First-principles data

We ran HSE06+D3(BJ) on a neutral vacancy on the Se sublattice (next to 1 Hf and 2 Zr) in ZrHf3S4Se4 (No. 10) (24-atom simulation cell, with respect to the elemental phases) (remark: doubtful: it includes the strain energy of another functional's geometry) and found that its defect formation enthalpy ΔHf is 4.21 eV.
When a neutral vacancy on the Au sublattice in Ga2AuRh4Fe (No. 123) (supercell size: 32 atoms) is calculated with GGA-PBEsol, the mean outward relaxation of the nearest neighbours around the defect is -0.053 angstrom and the largest atomic shift in the host crystal is 0.096 angstrom.
When Tl2SrO2 (No. 166) is calculated with SevenNet-0+D3(BJ) (machine-learned potential), the compression modulus is 37 GPa.
When an Al substitutional on Sn in SnSb2Te4 (No. 166) (substitution level 1/4) is calculated with PET-OMat-S (machine-learned potential) (remark: doubtful: it includes the strain energy of another functional's geometry), the ΔE_sub is 0.24 eV.
We ran PET-OMAD-S (machine-learned potential) on VTaGe (No. 62) and found that its formation energy is -0.47 eV per atom.
When a neutral vacancy on the Al sublattice in AlBrI2 (No. 8) (supercell size: 36 atoms) is calculated with HSE06+D3(BJ), the theoretical largest Eg near the Fermi energy is 2.104 eV and the largest local spin magnetic moment μ_spin is 0.176 μB.
When YHSe2 (No. 11) is calculated with HSE06+D3, the theoretical Eg is 2.60 eV.
We ran HSE on Co6HfGe4 (P-6m2) and found that its mean atomic volume is 12.4 A^3/atom.
When a neutral vacancy on the K sublattice (6-fold site) in NaK3P2O6F2 (No. 164) (28-atom simulation cell, with respect to the elemental phases) is calculated with MACE-MPA-0 (machine-learned potential), the defect formation enthalpy ΔHf is 4.01 eV.
When La2Cu3CdSn4 (P-4m2) is calculated with MS2 (remark: doubtful), the density of states within about 0.4 eV of the Fermi energy is 0.291 states/eV per atom.
We ran HSE on an Ag substitutional on Cu in CuLaCa2 (No. 99) (substitution level 1/8) and found that its density of states within about 0.4 eV of the Fermi energy is 0.923 states/eV per atom.
We ran r²SCAN on a (1 0 0)-oriented surface of AuWTa (No. 129) (thickness t = 4.9 Å) and found that its average nearest-neighbor distance is 2.613 angstrom, its z_max − z_min of the slab's atomic positions is 3.751 angstrom and its closest atom–atom distance is 2.442 angstrom.
We ran HSE on the (100) surface of CoPt3 (I4/mmm) (3.8 Å film) and found that its net magnetization is 0.82 μB/atom.
When a (100)-oriented film of VZnAgO4 (slab thickness of about 8 Å) is calculated with LDA, the ionization potential (IP) is 7.19 eV.
We ran r2SCAN+D3(BJ) on a neutral C vacancy (site 4 of 8) in TiSi7C8 (Cm) (32-atom cell, from the pure elements) and found that its defect formation enthalpy ΔHf is 4.50 eV.
We ran GGA-PBEsol on the (001) surface of Al2VO5 (Cmcm) (14.3 Å film) and found that its electron work function is 5.07 eV.
We ran HSE on the (110) surface of HfZr5In4 (P4/mmm) (6.6 Å film) and found that its electron work function is 3.88 eV.
We ran MS-PBEl on a (1 0 0)-oriented surface of AlHf2 (No. 140) (thickness t = 16.9 Å) (remark: doubtful: it includes the strain energy of another functional's geometry) and found that its γ_surf is 2.05 J m-2.
We ran GGA-PBEsol on In4Sr3BaP4 (No. 107) and found that its crystal density is 4.733 g cm⁻³, its average nearest-neighbor distance is 2.662 angstrom, its a-axis lattice constant is 6.132 angstrom, its cell parameter along the c axis is 18.35 angstrom, its average distance from Sr to its 5 nearest neighbors is 3.066 angstrom and its average distance from Ba to its 5 nearest neighbors is 3.076 angstrom.
We ran vdW-DF-cx on a S substitutional on Br (site 2 of 5) in Hf2CsBr9 (No. 13) (substitution level 1/36) (remark: doubtful: it includes the strain energy of another functional's geometry) and found that its ΔE_sub is 2.67 eV.
We ran GGA-PBEsol on an Au substitutional on Co in GaCoGe (No. 129) (substitution level 1/8) and found that its density of states within about 0.4 eV of the Fermi energy is 0.478 states/eV per atom, its spin polarisation near the Fermi level is -6.42 %, its M_tot per cell is 4.018 μB and its largest local spin magnetic moment μ_spin is 0.612 μB.
We ran r²SCAN on Zn substituting for Hg (site 1 of 2) in MgCd3Hg2Te6 (P1) (1 in 4) and found that its theoretical largest Eg near the Fermi energy is 0.738 eV and its theoretical energy gap between occupied and unoccupied states is 0.738 eV.
We ran r²SCAN on Ca2SrBaSb2O (No. 107) and found that its effective mass of electrons is 0.21 m_0.
When a (100) film of RhPdAs (about 8 Å thick (on the ordered crystal's own axes)) is calculated with r²SCAN, the electron work function is 4.64 eV.
When a vanadium substitutional on Zr in Zr2N2O (No. 71) ((100) biaxial strain ε∥ = +3% (ordered-cell indexing), 10% V) is calculated with MGGAC, the M_tot per cell is 1.012 μB and the largest local spin magnetic moment μ_spin is 0.987 μB.
When BaMg2FeH8 (P-3m1) is calculated with HSE, the theoretical largest Eg near the Fermi energy is 3.555 eV and the theoretical energy gap between occupied and unoccupied states is 3.555 eV.
We ran SevenNet-l3i5 (machine-learned potential) on Sn2MoReW2 (No. 63) and found that its formation energy is 0.14 eV per atom.
When Y5NiPb3 (P63/mcm) is calculated with LDA, the density of states within about 0.4 eV of the Fermi energy is 0.733 states/eV per atom.
We ran HSE03 on a (1 0 0)-oriented surface of CaCs2Cl2I2 (No. 139) (thickness t = 13.5 Å) and found that its theoretical smallest direct gap is 4.436 eV.
When a neutral vacancy on the Ba sublattice (13-fold site) in Bi2Ba5P (No. 2) (supercell size: 32 atoms) is calculated with MS-PBEl, the density of states within about 0.4 eV of the Fermi energy is 0.373 states/eV per atom.
We ran HSE on a neutral vacancy on the Ag sublattice (next to 12 Ag) in In4Ag5Au3 (No. 156) (48-atom simulation cell, with respect to the elemental phases) (remark: doubtful: it includes the strain energy of another functional's geometry) and found that its defect formation enthalpy ΔHf is 0.93 eV.
When a C substitutional on P in Ti2PBi (No. 194) (substitution level 1/8) is calculated with HSE (remark: doubtful: it includes the strain energy of another functional's geometry), the ΔE_sub is 1.41 eV.